{"compound": "monoclinic zirconia", "space_group": "P2_1/c", "system": "substitutional Ti impurity at the Zr site paired with a substitutional F impurity at the O site, charge -1, spin 1, on the O site with 3 Zr at a mean 2.09 Å, about C1 symmetry, nucleus: O with 3 Zr at 2.12 to 2.18 Å and 1 Ti at 2.27 Å, 2.27 Å from the atom with the most spin", "method": "PBEsol on HSE06 geometries", "isotropic ¹⁷O hyperfine coupling a [MHz]": 1.43, "axial ¹⁷O hyperfine coupling b (A∥ = a + 2b) [MHz]": 1.35, "net spin on the atom (in its Voronoi cell) [electrons]": 0.040}
{"compound": "pristine (010) surface of β-Ga2O3", "system": "ordered monolayer of the sulfonic acid C4H10O3S (R-SO3H → RSO3* + H*, R = butyl, H* on a surface anion), coverage 2.91 molecules nm⁻², 2 per surface cell", "method": "rev-vdW-DF2", "remark": "this kind of calculation missed its lab check", "monolayer thickness (from the uncoated surface's top atom to the molecules', not counting H) [Å]": 5.1}
{"compound": "reaction 3 Al(CH3CH(CH2)CH3)3(g) + 2 NiCp(NO)(g) → Ni2Al3(s) + 2 CpH(g) + 9 CH3C(CH2)CH3(g) + 7/2 H2(g) + 2 NO(g)", "method": "ωB97M-V with measured sublimation enthalpies and rev-vdW-DF2's formation energy of the solid", "remark": "this method missed its lab check", "reaction enthalpy at 298 K [eV]": 2.04}
{"compound": "CH3I adsorbed on Al-terminated D023-ZrAl3(110)", "method": "optB88-vdW//rev-vdW-DF2", "remark": "the same calculation in rev-vdW-DF2 missed its lab check", "adsorption energy (negative if bound) [eV]": -0.54, "formation energy (against CH4(g), HI(g) and H2(g)) [eV]": 0.09}
{"compound": "PH3 adsorbed on a fluorinated α-Al2O3(1-102) surface bearing 8.2 terminal F/nm² and 8.2 bridging F/nm²", "system": "intact molecule, surface coverage 0.82 nm^-2", "method": "HSE06-D3//r2SCAN+rVV10", "remark": "not checked against measurements; the surface is metastable, as it has a lower form; a bond of the surface opens", "adsorption energy (negative if bound) [eV]": -0.64}
{"compound": "α-quartz silica", "system": "substitutional S impurity at the O site paired with a substitutional N impurity at the O site, most stable geometry for each charge state", "method": "DD-r2SCAN", "remark": "its two charges lie on unlike sites or axes; not checked against measurements", "transition level above valence band (0/-1) [eV]": 5.54, "pressure coefficient of the transition level's height above the valence band (0/-1) [meV/GPa]": 20, "pressure coefficient of the transition level's depth below the conduction band (0/-1) [meV/GPa]": 109}
{"compound": "aqueous cleavage of the Si-O bond of Si(CH3)2-O in the ring Si(CH3)2O(SiH2O) (a cluster model of a low-k organosilicate) by F⁻", "system": "with 3 extra explicit water molecules and 1 M etchant, via an associative route", "method": "ωB97M-V/SMD//B3LYP-D4", "remark": "this method missed its lab check", "Gibbs energy of the first transition state relative to the separated reactants (Si-F forms, 25 °C) [kJ/mol]": 34.7, "Gibbs energy of the intermediate relative to the separated reactants (adduct, 25 °C) [kJ/mol]": 3.5, "Gibbs energy of the second transition state relative to the separated reactants (Si-O breaks, 25 °C) [kJ/mol]": 7.6, "Gibbs energy of the product complex relative to the separated reactants (25 °C) [kJ/mol]": -58.3}
{"compound": "ferroelectric orthorhombic hafnium oxide", "system": "substitutional Fe impurity at the Hf site, atoms exchanged with reservoirs of the pure elements", "method": "rev-vdW-DF2 with HSE06 band edges", "remark": "not checked against measurements", "formation energy with Fermi level in mid gap [eV]": 7.10, "most stable charge with Fermi level in mid gap [e]": -1}
{"compound": "P4mm KNbO3(001) slab between two NbO2-terminated SrNbO3(001) electrodes held at the same potential", "system": "17 cation planes thick, ending in KO, cubic perovskite SrNbO3 strained to fit the film, started as one domain, polarity named as it started, planes counted from the interface that the polarization points away from", "method": "r2SCAN+rVV10", "remark": "not checked against measurements; the film split into two opposed domains, so its polarization and field are only means", "mean cation Bader charge in cation plane 1 [e]": 0.83, "mean cation Bader charge in cation plane 2 [e]": 2.80, "mean cation Bader charge in cation plane 3 [e]": 0.83, "mean cation Bader charge in cation plane 4 [e]": 2.83, "mean cation Bader charge in cation plane 5 [e]": 0.83, "mean cation Bader charge in cation plane 6 [e]": 2.83}
{"compound": "formation of surface-bound cyclopentadiene (C5H6) and H from adsorbed cyclo[CH2CH2CHCHCH] on the Al termination of NiAl(100)", "method": "rev-vdW-DF2", "remark": "the barrier may be too low, as DFT didn't follow the whole path", "C-H distance in the transition state (breaking bond) [Å]": 1.93, "magnitude of the transition state's imaginary frequency (rigid slab) [cm-1]": 349, "net Bader charge on the adsorbate in the transition state [e]": -2.11, "zero-point correction to the forward barrier [eV]": -0.14}
{"compound": "yttrium-doped HfO2, antipolar orthorhombic phase (Pbca), 6.25% of cation sites doped, 1.56% of oxygen sites vacant as compensation", "system": "in-plane cell vectors of the polar phase's (001) plane scaled by +1% biaxial strain, own orientation of lowest energy, one special quasi-random Hf30Y2O63 cell", "method": "DFT-PBEsol", "remark": "not checked against measurements", "computed band gap (counting any defect levels) [eV]": 3.89}
{"compound": "the gas-phase ligand exchange Pt(acac)2 + BCl3 → Pt(acac)Cl + BCl2OC(CH3)(CHC(CH3)(O))", "system": "acac: acetylacetonate", "method": "PBE0-D3(BJ)//ωB97X-D3(BJ)", "remark": "not checked against measurements", "reaction enthalpy at 298 K [kJ/mol]": 18.6}